[GGA-PBEsol] BiCs2SbO4 (#5): electron effective mass = 0.88 m_e
[optB86b-vdW] Co2U (#227) (remark: doubtful: the average over energy may be far from the value at the Fermi level itself, and can even change the other way): DOS near EF (about ±0.2 eV) = 1.491 states/eV per atom
[PET-OMat-S (machine-learned potential)] Al5Cu2Ni2Co (#99): enthalpy of formation = -0.46 eV atom⁻¹
[r2SCAN meta-GGA] GaYF6 (#225): Poisson's ratio (Voigt–Reuss–Hill average) = 0.319, polycrystalline P-wave velocity = 6.741 km s⁻¹, polycrystalline shear wave velocity = 3.478 km s⁻¹, θD from the mean sound velocity = 453.2 K
[r2SCAN meta-GGA] Ru7Zr (#225): theoretical band gap Eg = 0.00 eV
[PET-OMat-S (machine-learned potential)] WTi3 (#71): enthalpy of formation = 0.02 eV atom⁻¹
[HSE06+D3] C3Cl3N3 (#15), at 2 GPa: theoretical band gap Eg = 5.08 eV
[DFT-LDA] tetragonal CHN, at 1 GPa (remark: without LO-TO splitting): highest-frequency Γ mode without LO–TO splitting = 2841 cm^-1
[MS2] OsBaSbO6 (#149): max. atomic spin moment ms = 1.960 Bohr magnetons
[mBEEF] Ga2InZn3Ru8Ti2 (#139) (remark: doubtful: it includes the strain energy of another functional's geometry): enthalpy of formation = -0.25 eV atom⁻¹
[GGA-PBEsol] Pt3Ge (#74) (remark: doubtful: the average over energy may be far from the value at the Fermi level itself, and can even change the other way): DOS near EF (about ±0.4 eV) = 0.331 states/eV per atom
[r2SCAN meta-GGA] AuNb6Ti (#38): density = 9.416 g/cc, average nearest-neighbor distance = 2.808 Å, cell length a = 3.349 Å, lattice parameter b = 9.205 Å, c lattice constant = 9.180 Å, mean bond length between the Ti site and its 14 nearest neighbours = 3.028 Å
[r2SCAN meta-GGA] Si5Sn (#65) (remark: doubtful: it includes the strain energy of another functional's geometry): enthalpy of formation = 0.73 eV atom⁻¹
[PBEsol+DMFT] RhNiCs2S4 (#13), -2% uniaxial strain along [010]: theoretical band gap Eg = 0.00 eV
[GGA-PBEsol] Mg2Zn4SeTe5 (P3m1): harmonic mean of the directional hole effective masses = 0.257 m_e
[WC] Ag2GeS3 (#1): DOS near EF (about ±0.4 eV) = 0.387 states/eV per atom
[PET-OMat-S (machine-learned potential)] AlPd3Mn2 (#99): lowest q = 0 optical phonon frequency ν_opt (minus sign if imaginary) = 90.73 cm^-1
[GGA-PBEsol] ZrNa2SeO6 (#148), -2% biaxial strain in the (0001) plane: strain energy = 9.005 meV atom⁻¹, ⟨σ∥⟩ (tension positive) = -6.312 GPa
[rMS-RPBEl] Al3Hg2 (#164): DOS near EF (about ±0.2 eV) = 0.352 states/eV per atom
[HSE06 hybrid DFT] ordered Y3Sc0.5In0.5N4 (#10), +1.6% uniaxial strain along [100]: theoretical Eg (direct) = 1.466 eV
[GGA-PBEsol] PbTe (F-43m), on the lattice of HgTe: average nearest-neighbor distance = 2.820 Å, mean bond length between the Pb site and its 4 nearest neighbours = 2.820 Å
[GGA-PBEsol] HfIr7 (Fm-3m): volume = 14.5 Å³ per atom
[HSE06 hybrid DFT] YScCu2Te4 (P2/m): theoretical Eg (direct) = 1.212 eV, median energy of optical transitions = 3.905 eV
[DFT-LDA] Al3PdIr2Zr3 (#189) (remark: doubtful: it includes the strain energy of another functional's geometry): enthalpy of formation = -0.90 eV atom⁻¹